r2SCAN on HSE06 geometries gives the gallium–tantalum complex (GaZr–TaZr) in monoclinic ZrO$_{2}$ (charge +1, spin 1/2, about C1 symmetry, nucleus: Ta with 7 O at 1.95 to 2.26 Å, part of the defect, 4.1 Å from the atom with the most spin) (remark: transition-metal guests' couplings missed their lab check; a lower, rearranged state exists; the isotropic part lacks core polarization; in a test radical the isotropic part was over 25% off the all-electron value) an axial ¹⁸¹Ta hyperfine coupling b (A∥ = a + 2b) of 0.26 MHz.